Calculated properties

SnGe₄C [P3m1], point defect Sb_Sn, 1 in 4; r2SCAN; substitution energy: 0.11 eV
GeBi₂Sb₂Te₇ [P3̄m1], point defect I_Te (next to 3 Ge and 3 Sb), 1 in 21; LDA (remark: doubtful: it includes the strain energy of another functional's geometry); substitution energy: -0.16 eV
PbSn₂C₃ [P3m1], point defect Al_Sn (site 2 of 2), 1 in 8; WC (remark: doubtful: it includes the strain energy of another functional's geometry); substitution energy: -0.71 eV
ilmenite-type ZnGeO3 [R-3], Sb substituting for Ge, 1 in 8; PBEsol+D3 (remark: doubtful: it includes the strain energy of another functional's geometry); substitution energy: 2.89 eV
Au₃Cu₅Sn₈ [P2/m], point defect Pb_Sn (site 3 of 4), 1 in 16; r²SCAN+rVV10 (remark: doubtful: it includes the strain energy of another functional's geometry); substitution energy: 0.29 eV
Zn₆S₄SeTe [P3m1], point defect Bi_Te, 1 in 4; PBEsol; substitution energy: 1.45 eV
MnS [R3̄m], point defect Cd_Mn, 1 in 14; PBE; substitution energy: 0.36 eV
MgZnO₂ [Cm], point defect Se_O (site 1 of 8), 1 in 16; SevenNet-0+D3(BJ) (machine-learned potential); substitution energy: 4.74 eV
Zn3P2 [Ia-3], S substituting for P (site 1 of 2), 1 in 16; r2SCAN; substitution energy: -0.19 eV
MgHgZn₂S₄ [P3m1], point defect Cl_S (next to 3 Hg and 1 Zn), 1 in 16; SevenNet-0 (machine-learned potential); substitution energy: -0.65 eV
cubic SrTiO3 [Pm-3m], V substituting for Ti, 1 in 8; PBEsol (remark: doubtful); substitution energy: 2.20 eV
W [Im3̄m], point defect Nb_W, 1 in 32; PET-MAD-S 1.6 (machine-learned potential); substitution energy: -0.19 eV
ScInAl₂N₄ [I4̄], point defect Sn_In, under -1% of biaxial strain in the (001) plane, 1 in 4; PBEsol; substitution energy: 1.31 eV
Co₃Ni₂Si₁₀ [P1̄], point defect Cu_Ni, 1 in 4; MACE-MPA-0 (machine-learned potential); substitution energy: 1.99 eV
Ba₃CdF₈ [Pm], point defect La_Ba (site 1 of 3), 1 in 6; SevenNet-l3i5 (machine-learned potential); substitution energy: -0.91 eV
B3N2P [P3m1], Si substituting for P, 1 in 4; LDA (remark: doubtful: it includes the strain energy of another functional's geometry); substitution energy: 1.25 eV
InAlPAs [R3m], Si substituting for In, 1 in 7; PBEsol+D3(BJ) (remark: doubtful: it includes the strain energy of another functional's geometry); substitution energy: 0.64 eV
CaCuP [P6₃/mmc], point defect Cd_Cu, 1 in 8; PET-OMAD-S (machine-learned potential); substitution energy: 0.95 eV
CoNi₃Si₈ [Pmmm], point defect Pt_Ni (site 2 of 2), 1 in 6; MACE-MPA-0 (machine-learned potential); substitution energy: 0.07 eV
3C-SiC [F4̄3m], point defect Sb_Si, 1 in 16; PBEsol (remark: doubtful); substitution energy: 4.18 eV
VCo₄Ni₃Si₄ [Pm], point defect Al_Ni (site 2 of 3), 1 in 6; MACE-MPA-0 (machine-learned potential); substitution energy: 0.55 eV
delta-Ga₂O₃, point defect F_O, 1 in 24; r2SCAN (remark: doubtful); substitution energy: 1.07 eV
FeOCl-type TiNI, point defect Cl_I, 1 in 8; LDA (remark: doubtful: it includes the strain energy of another functional's geometry); substitution energy: -0.87 eV
Cd₄Se₃Te [P4/mmm], point defect Cl_Te, 1 in 4; r2SCAN (remark: doubtful); substitution energy: -1.63 eV
Au3CuIn2 [P4mm], Hg substituting for Au (next to 1 Au, 4 Cu and 5 In), 1 in 12; PBEsol; substitution energy: 0.52 eV
Al₂CTe [R3m], point defect Ga_Al (4-fold site), 1 in 32; r2SCAN; substitution energy: 0.52 eV
Zr₂AlN MAX phase, point defect B_N, 1 in 8; WC (remark: doubtful: it includes the strain energy of another functional's geometry); substitution energy: 3.05 eV
bct In, point defect Zn_In, 1 in 27; r2SCAN; substitution energy: 0.49 eV
HfZr2TiO8 [Fmm2], N substituting for O (4-fold site), 1 in 16; MACE-MPA-0 (machine-learned potential); substitution energy: 4.68 eV
VSSe [P6₃mc], point defect Cl_S, 1 in 8; PBE+D3(BJ); substitution energy: -0.31 eV
GaAs [I4̄m2], point defect Te_As, under -3% of biaxial strain in the (001) plane, 1 in 16; optB86b-vdW (remark: doubtful: it includes the strain energy of another functional's geometry); substitution energy: 1.16 eV
Ge₂SiC₃ [Cm], point defect In_Ge (3-fold site), 1 in 12; r2SCAN; substitution energy: 1.33 eV